DFT results

PBEsol predicts that PdNbTiHf (space group P4mm) has an elastic constant C13 of 119.2 GPa, an elastic constant C33 of 215.1 GPa, an elastic constant C44 of 66.88 GPa, a Poisson's ratio (Voigt–Reuss–Hill average) of 0.348, an isotropic aggregate VP of 4.668 km s⁻¹ and a shear sound speed (polycrystalline) of 2.254 km s⁻¹.

MACE-MPA-0 (machine-learned potential) predicts that the (110) surface of TiPdCuIn (space group F-43m) (8.9 Å film) has a γ_surf of 1.2 J/m2.

PET-OMat-S (machine-learned potential) predicts that Pd3Ca2Sb (space group P63/mmc) has a VRH shear modulus G of 32.09 GPa, a Hill Young's modulus EH of 84.88 GPa, an elastic constant C11 of 129.0 GPa, an elastic constant C12 of 50.82 GPa, an elastic constant C13 of 51.53 GPa and an elastic constant C33 of 153.5 GPa.

HSE03 gives InNiRh2B (space group P4/mmm) a VRH shear modulus G of 93.95 GPa, a Hill Young's modulus EH of 244.6 GPa, an elastic constant C11 of 391.1 GPa, an elastic constant C12 of 131.6 GPa, an elastic constant C13 of 117.2 GPa and an elastic constant C33 of 344.0 GPa.

r²SCAN predicts that NbRb2Cl6 (space group Fm-3m) has a DOS near EF (about ±0.4 eV) of 0.809 states/eV per atom.

LDA gives Ge substituting for Bi (6-fold site) in pilsenite (Bi4Te3) (space group R-3m) (1 in 16) (remark: doubtful: it includes the strain energy of another functional's geometry) a substitution energy of 0.4 eV.

PBEsol predicts that VBiPbO5 (space group P-1) has a computed maximum gap around the Fermi energy of 2.781 eV and a computed E_LUMO − E_HOMO of 2.781 eV.

r²SCAN gives Au substituting for Fe (next to 3 Co, 7 Fe and 4 Ge) in Fe4CoGe2 (space group R-3m) (1 in 16) a lattice constant a of 4.079 Å, a unit-cell parameter c of 18.05 Å, a mean dopant–neighbour distance over the 14 closest atoms of 2.755 Å and a change in cell volume per atom of 2.113 %.